polar orthorhombic (Pca21) HfO2 with Al on 6.25% of the cation sites and Nb on 6.25% of the cation sites, stress-free, one quasi-random Hf28Al2Nb2O64 cell by r²SCAN+rVV10 -> Born effective charge Z* of Al (average) 3.44 e, Born effective charge Z* of Hf (average) 5.21 e, Born effective charge Z* of Nb (average) 6.10 e, Born effective charge Z* of O (average) -2.58 e
ZrRuP (Pnma), r2SCAN structure, axes b < a < c by r2SCAN meta-GGA -> G/A (ballistic) across (001) 0.468 ×10¹⁵ S/m², G/A (ballistic) across (100) 0.390 ×10¹⁵ S/m², G/A (ballistic) across (010) 0.432 ×10¹⁵ S/m², G/A (ballistic) across (110) 0.395 ×10¹⁵ S/m², G/A (ballistic) across (101) 0.445 ×10¹⁵ S/m², G/A (ballistic) across (011) 0.451 ×10¹⁵ S/m²
AlMe3 adsorbed on fluorinated wurtzite ZnO(0001), with 5.6 bridging F per nm², coverage 0.92 per nm², reacted: split into AlC2H6 (on F and Zn) and CH3 (on Zn), 1 Al-C bond opened by r²SCAN+rVV10 (remark: not checked against measurements; the slab has an unscreened polarization field; counts from the monomer, though the vapour can be largely dimers; other products may be lower) -> energy of reactive adsorption from the gas phase, negative for exothermic adsorption -3.16 eV
α-stannous oxide (P4/nmm, tetragonal), rhenium substituting for tin, using elemental reference phases for the atomic chemical potentials by HSE06 hybrid DFT (remark: an unsure finite-size correction; a hybrid suits this metal reservoir poorly; not checked against measurements) -> formation energy with the Fermi level at midgap 3.20 eV, defect charge state q (EF at midgap) 0.00 e, formation energy at the VBM for charge state +1 3.11 eV, formation energy at the VBM for charge state 0 3.20 eV
Ta(CH3O)5 adsorbed on Si-terminated TaSi2(10-12) by r²SCAN+rVV10//rev-vdW-DF2 (remark: the same calculation in rev-vdW-DF2 missed its lab check on binding energies) -> Gibbs free energy change on adsorption (harmonic) at 200 °C and 10 Pa -0.29 eV, Gibbs free energy change on adsorption (harmonic) at 300 °C and 10 Pa 0.07 eV, Gibbs free energy change on adsorption (harmonic) at 400 °C and 10 Pa 0.42 eV
bilayer of α-In2Se3-type In2S3 (fourfold side up) on α-In2Se3-type In2S3 (fourfold side down) in AbBcA BcAaB stacking, stacking written from the bottom layer up, anion sites capitalized by rev-vdW-DF2 (remark: not checked against measurements) -> VBM energy with the top-side vacuum level set to zero -5.615 eV, CBM vs. vacuum (top surface) -4.753 eV
gaseous GaOCl, name: chlorooxogallium by binary-encounter-Bethe (BEB) theory on Hartree-Fock orbitals with an ωB97M-V threshold (remark: not checked against measurements) -> maximum total electron ionization cross section σ_max 7.42 Å², electron kinetic energy at the ionisation cross-section peak (E_peak) 80 eV
amorphous SiBCN containing 8 atomic percent hydrogen (modeled as Si28B24N54C8H10), one He atom, guest in the most stable position of one cell, its centre 3.08 Å from the nearest atom of the empty glass, nearest guest–host pair He–H at 3.08 Å by r²SCAN on r²SCAN+rVV10 geometries (remark: not checked against measurements; the glass is a bond-switching model) -> E_sol (vs. free gas, < 0 if bound) 0.00 eV
diamond cubic elemental silicon, pair made of a substitutional antimony dopant and an interstitial carbon atom, charge +2, spin 1/2, about Cs symmetry, nucleus: Sb with 4 Si at 2.57 to 2.68 Å, part of the defect, 3.86 Å from the atom with the most spin by r²SCAN on HSE06 geometries -> ¹²¹Sb NQCC -44.4 MHz, local spin population from Voronoi analysis 0.000 electrons
gas-phase reaction AlCl2(OiPr) → AlHCl2 + Me2CO by ωB97M(2)//PBE0-D3(BJ) (remark: not checked against measurements; the saddle lies below the separated products) -> single-step barrier height in enthalpy at 298 K 121.8 kJ mol⁻¹
Pb-substituted Ruddlesden-Popper Sr2TiO4 (2 Pb on Sr sites per 4 f.u.), lowest-energy configuration in the search, zero-stress geometry, symmetry P-1 by HSE06 on r²SCAN+rVV10 geometries (remark: not checked against measurements) -> theoretical energy band gap 2.6 eV
In-Ga-Zn oxide (amorphous, 2:2:1 metal atomic ratio), O atom (bonded to 3 In and 1 Zn; 2.64 Å from the defect) at interstitial H (charge -1; as H on metal; nearest metals Zn at 1.6 Å, In at 2.1 Å, Ga at 2.7 Å, In at 2.8 Å and In at 3.3 Å) by HSE06 on r²SCAN geometries (remark: such values missed their lab check; a learned potential made the glass; usually not the lowest form at this charge; includes a lasting rearrangement of the glass) -> ¹⁷O quadrupole coupling C_Q (eQV_zz/h) -2.75 MHz
silicon–hydrogen bond cleavage by the HF2⁻ ion in water for silicon modeled as a SiH2(SiH3)-H cluster, 1 M etchant, 3 more waters treated explicitly, associative channel by ωB97M-V/SMD//B3LYP-D4 (remark: this method missed its lab check; the change with temperature is unreliable) -> largest free energy barrier at 80 °C measured from the reactants or any preceding minimum 81.1 kJ mol⁻¹, log10 of the pseudo-first-order Eyring rate constant per bond in s⁻¹ at 80 °C and 1 mol/L etchant 0.9
interstitial H in a stack of amorphous Al2O3 between Mo(110) electrodes with 6.2 more O per nm², 1.1 Å from the electrode's outer plane at interface 1, 8.9×10¹³ per cm² by HSE06 hybrid DFT (remark: one site in one model) -> electrons donated by the defect to the electrode (Bader) -0.43, QTAIM atomic charge of H -0.48 e
the gas-phase reaction [ZnMe(SMe)]2 → 2 ZnMe(SMe) by a collision-limit estimate on PBE0-D3(BJ) (remark: not checked against measurements) -> log10 of the upper limit to the high-pressure-limit rate constant (s⁻¹) at 200 °C 7.1, log10 of the upper limit to the high-pressure-limit rate constant (s⁻¹) at 300 °C 9.2, log10 of the upper limit to the high-pressure-limit rate constant (s⁻¹) at 400 °C 10.7
reaction NiF* → Ni* + F* on Ni-terminated δ-Ni2Si(100) (axes b < a < c) by harmonic transition-state theory on RPBE//rev-vdW-DF2 (remark: the saddle is mainly another motion than the bond's breaking) -> 200 °C forward rate constant, log10(k/s⁻¹) 11.6, 300 °C forward rate constant, log10(k/s⁻¹) 11.8, 400 °C forward rate constant, log10(k/s⁻¹) 12.0, 300 °C reverse rate constant per site at unit coverages, log10(k/s⁻¹) 6.5
CuAu-I ordered In0.5Ga0.5As, interstitial hydrogen atom, In and Ga in alternate (001) planes (the real alloy is mostly random), charge +1, Cs symmetry, local vibrational mode: the 3rd highest of 3, a bend or wag of H across its bond to As by r2SCAN meta-GGA (remark: less sure, as it changed much in a smaller cell) -> harmonic vibrational wavenumber 408 1/cm, harmonic LVM frequency ω after D-for-H substitution at the defect 301 1/cm
monoclinic arsenic(III) selenide, chlorine substituting for selenium, occupying 4e with 2 As neighbours at an average 2.41 Å by r²SCAN+rVV10 -> number of singly occupied orbitals in the +1 charge state 0.0, number of singly occupied orbitals in the 0 charge state 1, number of singly occupied orbitals in the -1 charge state 0.0, Cl site-projected magnetic moment inside the PAW augmentation sphere, defect charge 0 0.03 μB
polar orthorhombic (Pca21) ZrO2 with Gd on 3.12% of the cation sites and Nb on 3.12% of the cation sites, 0 GPa, Zr30GdNbO64 quasirandom supercell, single configuration by HSE06 hybrid DFT (remark: not checked against measurements) -> Hill-averaged bulk modulus 200 GPa, G_VRH 105 GPa
CF2 on unpassivated amorphous InGaZnO4, coverage 0.86 per nm², reacted: split into CF (on Ga and O) and F (on Ga and Zn), 1 C-F bond opened by r²SCAN+rVV10 (remark: not checked against measurements; one small patch, and a learned potential made the glass; other products may be lower) -> energy of reactive adsorption from the gas phase, negative for exothermic adsorption -3.87 eV
benzotriazole adsorbed on Co(0001), with a full layer of H in fcc hollows, coverage 1.19 per nm², intact by vdW-DF2 (remark: not checked against measurements) -> E_slab+ads − E_slab − E_ads,free -0.60 eV
layered hexagonal Al0.83Sc0.17N kept flat, O substituting on 6.25% of the anion sites, with vacancies on 2.08% of the cation sites compensating, 0 GPa, Al39Sc8N45O3 quasirandom supercell, single configuration by r²SCAN+rVV10 -> cell volume per cation 20.53 Å³, c/a axial ratio 1.251
amorphous SiO2 with 4.1 F per nm², Mo(CO)6 adsorbed, 1.45 nm² cell by rev-vdW-DF2//r²SCAN+rVV10 (remark: not checked against measurements; one patch of a glass that a learned potential made; the slab has a lower form) -> molecular E_ads, negative for exothermic adsorption -0.51 eV
vapor-phase conversion of HfCl4 and Zn(C2H5)2 into Hf(C2H5)Cl3 and Zn(C2H5)Cl by exchange of ligands by PW6B95-D3(BJ)//ωB97X-D3(BJ) (remark: not checked against measurements; the saddle lies below the separated products; part of the path wasn't followed, so the barrier may be higher) -> Δ‡H at 298 K referenced to the separated reactants (singlet reaction path) -31.8 kJ mol⁻¹